| Crystal | Space group | Case | Method | Remark | Result |
|---|---|---|---|---|---|
| MgLa3Al2 | P-3m1, #164 | - | DFT (PBEsol) | - | lowest optical-branch frequency at the BZ center (negative for an imaginary mode) 50.42 cm⁻¹ |
| MgCdHg2Te4 (11-20) surface | R3m, #160 | 4.6 Å thick | r²SCAN+SOC | doubtful: it includes the strain energy of another functional's geometry | specific surface energy 0.20 J/m2 |
| dicopper tin trisulfide (010) surface | Imm2, #44 | 17.1 Å thick | DFT (PBEsol) | - | workfunction 4.79 eV |
| Ta3Mo2Fe (110) surface | P4/mmm, #123 | 6.7 Å thick | r2SCAN meta-GGA | - | magnetic moment per atom 0.31 μ_B/atom |
| Ni2SeTe2 | P-1 | (001) surface, 9.9 Å film | DFT (PBEsol) | - | workfunction 4.63 eV |
| V3C2 (010) surface | Cmcm, #63 | 13.9 Å thick | DFT (PBEsol) | - | workfunction 4.65 eV |
| PdMoP2 | P63/mmc | neutral P vacancy, 32-atom cell, from the pure elements | MS0 | doubtful: it includes the strain energy of another functional's geometry | formation enthalpy 1.70 eV |
| Zr2RuGe2 | P4/mbm | neutral Zr vacancy, 30-atom cell | DFT (PBEsol) | - | average DOS within approximately ±0.4 eV of the Fermi level 0.520 states/eV per atom |
| ScSe2 | P-1, #2 | - | rVV10 | - | m_e* 0.44 m_0 |
| Ag2CdGeS4 | I-4, #82 | - | DFT-LDA | doubtful: it includes the strain energy of another functional's geometry | E_form -0.37 eV per atom |
| KTl4Br5 | Immm | S substituting for Br (site 1 of 3), 1 in 15 | PET-MAD-S 1.6 (machine-learned potential) | - | energy of substitution 2.00 eV |
| Nb2Ru3In | P4/mmm | (110) surface, 4.5 Å film | vdW-DF-cx | - | average DOS within approximately ±0.2 eV of the Fermi level 0.859 states/eV per atom |
| BeZnS2 | Pmn21 | - | DFT (PBEsol) | - | calculated lowest direct bandgap 2.709 eV |
| Pd3AuCu | C2/c, #15 | - | SevenNet-0 (machine-learned potential) | - | bulk elastic modulus 164 GPa |
| In2GaAs3 | P21, #4 | neutral Ga(In) (site 1 of 2), 24-atom supercell, referenced to the pure elements | AM05 | doubtful: it includes the strain energy of another functional's geometry | formation enthalpy -0.10 eV |
| CaZrIr2Al | I-4m2 | (100) surface, 6.3 Å film | r²SCAN+SOC | doubtful | average DOS within approximately ±0.2 eV of the Fermi level 0.522 states/eV per atom |
| Ti2SiAsTe2 | P-4m2, #115 | free-standing 2D crystal, thickness of 2 layers | DFT-LDA | doubtful | cleavage energy E_cl 0.28 J/m2 |
| Ta2WS5Se | Cm, #8 | free-standing 2D crystal, 1 monolayer | r²SCAN+rVV10 | - | average DOS within approximately ±0.2 eV of the Fermi level 0.542 states/eV per atom |
| SnGeS2Se2 | P21/m, #11 | - | r2SCAN meta-GGA | - | harmonic average of the effective mass of holes over crystal directions 0.586 m_0 |
| W3Al8 (100) surface | C2/m, #12 | 8.9 Å thick | r2SCAN meta-GGA | - | ⟨d_NN⟩ 2.637 Å; slab thickness between the outermost nuclei 8.464 Å; minimum distance between any two atoms 2.600 Å |
| Ca3Ag2Al9 | C2/m, #12 | Hg(Al) (8-fold site), 1 out of 18 | DFT (PBEsol) | - | energy of substitution -0.23 eV |
| Zr2O2TeS | Imma, #74 | - | HSE06+D3 | - | V/N 18.5 Å3/atom |
| Ti3AuAl2 | Cmmm | (010) surface, 5.9 Å film | r²SCAN+SOC | - | workfunction 4.07 eV |
| V2Se3 | P21/m, #11 | Sb(Se) (3-fold site), 1 out of 18 | r²SCAN+SOC | - | average DOS within approximately ±0.4 eV of the Fermi level 0.691 states/eV per atom |